| Formula | Case | Functional | Remark | Result |
|---|---|---|---|---|
| dissociation step *Rh(CH2CHCH2)3 → *Rh(CH2CHCH2)2 + *CH2CHCH2 on the (110) facet of RhAl terminated by both Al and Rh | - | harmonic transition-state theory on r2SCAN+rVV10//rev-vdW-DF2 | the same calculation in rev-vdW-DF2 missed its lab check on barriers; only an estimate, as no saddle converged | log10 k_fwd (s⁻¹) at 200 °C 4.7; log10 k_fwd (s⁻¹) at 300 °C 6.2; log10 k_fwd (s⁻¹) at 400 °C 7.2; log10 of the backward rate constant in site⁻¹ s⁻¹ at 300 °C and unit coverages -16.7; log10 of the reaction probability per gas-surface collision at 300 °C -2.4 |
| decomposition of adsorbed MoO((CH3)3CN) to adsorbed Mo((CH3)3CN) and adsorbed O on Mo(321) | - | harmonic transition-state theory on r2SCAN+rVV10//rev-vdW-DF2 | the same calculation in rev-vdW-DF2 missed its lab check on barriers | log10 k_fwd (s⁻¹) at 200 °C 2.8; log10 k_fwd (s⁻¹) at 300 °C 4.6; log10 k_fwd (s⁻¹) at 400 °C 5.9; log10 of the backward rate constant in site⁻¹ s⁻¹ at 300 °C and unit coverages 5.5 |
| H2* ⟶ 2 H* on Mo3Si(110) with Si termination | - | harmonic transition-state theory on rev-vdW-DF2 | this method missed its lab check on barriers | log10 k_fwd (s⁻¹) at 200 °C 10.7; log10 k_fwd (s⁻¹) at 300 °C 11.1; log10 k_fwd (s⁻¹) at 400 °C 11.3; log10 of the backward rate constant in site⁻¹ s⁻¹ at 300 °C and unit coverages 13.1; log10 of the reaction probability per gas-surface collision at 300 °C -1.1 |
| CH2NCCH* → CHCNCH* + H* on Ru(10-11) | - | harmonic transition-state theory on r2SCAN+rVV10//rev-vdW-DF2 | the same calculation in rev-vdW-DF2 missed its lab check on barriers | log10 k_fwd (s⁻¹) at 200 °C 7.2; log10 k_fwd (s⁻¹) at 300 °C 8.3; log10 k_fwd (s⁻¹) at 400 °C 9.1; log10 of the backward rate constant in site⁻¹ s⁻¹ at 300 °C and unit coverages 6.7; log10 of the reaction probability per gas-surface collision at 300 °C 0.0 |
| the reaction AlH(acac)* → AlH* + acac* on Al/Ni-terminated NiAl(110) | acac: acetylacetonate | harmonic transition-state theory on r2SCAN+rVV10//rev-vdW-DF2 | the same calculation in rev-vdW-DF2 missed its lab check on barriers | log10 k_fwd (s⁻¹) at 200 °C -4.2; log10 k_fwd (s⁻¹) at 300 °C -1.1; log10 k_fwd (s⁻¹) at 400 °C 1.1; log10 of the backward rate constant in site⁻¹ s⁻¹ at 300 °C and unit coverages 9.5 |
| decomposition CH3N(CH2)CHCN(CH2)CH3* → CH3N(CH2)CCHN(CH2)CH2* + H* over Ni-terminated δ-Ni2Si(100), indexed with b < a < c | - | harmonic transition-state theory on r2SCAN+rVV10//rev-vdW-DF2 | the same calculation in rev-vdW-DF2 missed its lab check on barriers; the barrier may be too low, as DFT didn't follow the whole path | log10 k_fwd (s⁻¹) at 200 °C 2.7; log10 k_fwd (s⁻¹) at 300 °C 4.4; log10 k_fwd (s⁻¹) at 400 °C 5.5; log10 of the backward rate constant in site⁻¹ s⁻¹ at 300 °C and unit coverages 5.8 |
| C2H6* → C2H5* + H* on Si-terminated TiSi(210) (b < c < a) | - | harmonic transition-state theory on optB88-vdW//rev-vdW-DF2 | the same calculation in rev-vdW-DF2 missed its lab check on barriers | log10 k_fwd (s⁻¹) at 200 °C 1.6; log10 k_fwd (s⁻¹) at 300 °C 3.4; log10 k_fwd (s⁻¹) at 400 °C 4.7; log10 of the backward rate constant in site⁻¹ s⁻¹ at 300 °C and unit coverages 8.0; log10 of the reaction probability per gas-surface collision at 300 °C -8.3 |
| reaction AlH3(N(CH3)3)* → AlH3* + N(CH3)3* on Al-terminated γ-TiAl(110) | - | harmonic transition-state theory on optB88-vdW//rev-vdW-DF2 | the same calculation in rev-vdW-DF2 missed its lab check on barriers | log10 k_fwd (s⁻¹) at 200 °C 3.2; log10 k_fwd (s⁻¹) at 300 °C 4.9; log10 k_fwd (s⁻¹) at 400 °C 6.1; log10 of the backward rate constant in site⁻¹ s⁻¹ at 300 °C and unit coverages 5.9; log10 of the reaction probability per gas-surface collision at 300 °C 0.0 |
| H2O2* → OOH* + H* on Ir(111) | - | harmonic transition-state theory on r2SCAN+rVV10//rev-vdW-DF2 | the same calculation in rev-vdW-DF2 missed its lab check on barriers; further bonds break past the saddle | log10 k_fwd (s⁻¹) at 200 °C 7.6; log10 k_fwd (s⁻¹) at 300 °C 8.4; log10 k_fwd (s⁻¹) at 400 °C 9.0; log10 of the backward rate constant in site⁻¹ s⁻¹ at 300 °C and unit coverages 6.8; log10 of the reaction probability per gas-surface collision at 300 °C -0.4 |
| the reaction Rh(cod)* → Rh* + cod* on Rh(211) | cod: 1,5-cyclooctadiene | harmonic transition-state theory on r2SCAN+rVV10//rev-vdW-DF2 | the same calculation in rev-vdW-DF2 missed its lab check on barriers; DFT didn't follow the whole path; the slab's lower magnetic state isn't used | log10 k_fwd (s⁻¹) at 200 °C -1.8; log10 k_fwd (s⁻¹) at 300 °C 0.6; log10 k_fwd (s⁻¹) at 400 °C 2.3; log10 of the backward rate constant in site⁻¹ s⁻¹ at 300 °C and unit coverages 2.3 |
| CNH2(ads) → NH2(ads) + C(ads) on Co(0001) | - | harmonic transition-state theory on RPBE//rev-vdW-DF2 | - | log10 k_fwd (s⁻¹) at 200 °C -6.8; log10 k_fwd (s⁻¹) at 300 °C -3.5; log10 k_fwd (s⁻¹) at 400 °C -1.2; log10 of the backward rate constant in site⁻¹ s⁻¹ at 300 °C and unit coverages 2.9 |
| the reaction TiHCpCl2* → TiCpCl2* + H* on Al-terminated Al3Ti(110) | - | harmonic transition-state theory on RPBE//rev-vdW-DF2 | - | log10 k_fwd (s⁻¹) at 200 °C 8.3; log10 k_fwd (s⁻¹) at 300 °C 9.2; log10 k_fwd (s⁻¹) at 400 °C 9.8; log10 of the backward rate constant in site⁻¹ s⁻¹ at 300 °C and unit coverages 9.9 |
| BBB(ads) → B2(ads) + B(ads) on CoSi(100) with mixed Co/Si termination | - | harmonic transition-state theory on rev-vdW-DF2 | this method missed its lab check on barriers; the surface itself rearranges; an adsorbed atom has sunk below the surface; the saddle has no imaginary mode on a rigid slab | log10 k_fwd (s⁻¹) at 200 °C 2.9; log10 k_fwd (s⁻¹) at 300 °C 4.7; log10 k_fwd (s⁻¹) at 400 °C 6.0 |
| Ta(NH3)F4* dissociation to Ta(NH2)F4* + H* over ε-TaN(10-11) with N termination | - | harmonic transition-state theory on r2SCAN+rVV10//rev-vdW-DF2 | the same calculation in rev-vdW-DF2 missed its lab check on barriers | log10 k_fwd (s⁻¹) at 200 °C 0.6; log10 k_fwd (s⁻¹) at 300 °C 2.6; log10 k_fwd (s⁻¹) at 400 °C 4.0; log10 of the backward rate constant in site⁻¹ s⁻¹ at 300 °C and unit coverages -7.3 |
| reaction NH* + O* → OH* + N* on Sc/Si-terminated ScSi(010) (axes c < a < b) | - | harmonic transition-state theory on RPBE//rev-vdW-DF2 | the program warned about an electronic state; a lower minimum lies just before the saddle | log10 of the site-normalized forward rate constant in s⁻¹ at unit coverages, 200 °C 11.0; log10 of the site-normalized forward rate constant in s⁻¹ at unit coverages, 300 °C 11.3; log10 of the site-normalized forward rate constant in s⁻¹ at unit coverages, 400 °C 11.5 |
| CNH* → NH* + C* step on the tetragonal WSi2(112) surface with Si termination | - | harmonic transition-state theory on RPBE//rev-vdW-DF2 | the surface itself rearranges; the barrier may be too low, as DFT didn't follow the whole path | log10 k_fwd (s⁻¹) at 200 °C 4.0; log10 k_fwd (s⁻¹) at 300 °C 5.7; log10 k_fwd (s⁻¹) at 400 °C 6.9; log10 of the backward rate constant in site⁻¹ s⁻¹ at 300 °C and unit coverages 2.9 |
| Mo(NH3)Cl3*-to-Mo(HCl)(NH2)Cl2* conversion on Mo/N-terminated beta-Mo2N(001) | - | harmonic transition-state theory on RPBE//rev-vdW-DF2 | the surface itself rearranges; the barrier may be far too high, as the path may not begin at the reactant's lowest pose; only an estimate, as no saddle converged | log10 k_fwd (s⁻¹) at 200 °C -1.8; log10 k_fwd (s⁻¹) at 300 °C 0.9; log10 k_fwd (s⁻¹) at 400 °C 2.8; log10 k_b(300 °C) in s⁻¹, backward reaction 10.7 |
| Al(CH3)2Cl_ad → Al(CH3)Cl_ad + CH3_ad on CuAl2(001) (θ phase, Al-terminated, 6.8 preadsorbed CH3/nm²) | supercell area of 1.46 nm² | harmonic transition-state theory on RPBE//rev-vdW-DF2 | the surface itself rearranges; the layer rearranges into a higher form than its reference, and a lower one may exist; may be too fast, as any rise to the separated fragments isn't counted; the reactant is unbound in this method, so this means little | log10 k_fwd (s⁻¹) at 200 °C -17.3; log10 k_fwd (s⁻¹) at 300 °C -12.5; log10 k_fwd (s⁻¹) at 400 °C -9.2 |
| the reaction COOH* → CO* + OH* on Ru/Si-terminated CsCl-type RuSi(110) | - | harmonic transition-state theory on r2SCAN+rVV10//rev-vdW-DF2 | the same calculation in rev-vdW-DF2 missed its lab check on barriers | log10 k_fwd (s⁻¹) at 200 °C 10.4; log10 k_fwd (s⁻¹) at 300 °C 11.0; log10 k_fwd (s⁻¹) at 400 °C 11.5; log10 of the backward rate constant in site⁻¹ s⁻¹ at 300 °C and unit coverages 0.8 |
| Al(CH3CH(CH2)CH3)* → Al* + CH3CH(CH2)CH3* on Al-terminated RuAl(100) | - | harmonic transition-state theory on r2SCAN+rVV10//rev-vdW-DF2 | the same calculation in rev-vdW-DF2 missed its lab check on barriers | log10 k_fwd (s⁻¹) at 200 °C 8.8; log10 k_fwd (s⁻¹) at 300 °C 9.4; log10 k_fwd (s⁻¹) at 400 °C 9.8; log10 of the backward rate constant in site⁻¹ s⁻¹ at 300 °C and unit coverages 8.5 |
| CH2NH2* → CH2NH* + H* on the Al-terminated Al3Ta(110) surface | - | harmonic transition-state theory on optB88-vdW//rev-vdW-DF2 | the same calculation in rev-vdW-DF2 missed its lab check on barriers | log10 k_fwd (s⁻¹) at 200 °C 2.9; log10 k_fwd (s⁻¹) at 300 °C 4.7; log10 k_fwd (s⁻¹) at 400 °C 5.9; log10 of the backward rate constant in site⁻¹ s⁻¹ at 300 °C and unit coverages 8.6 |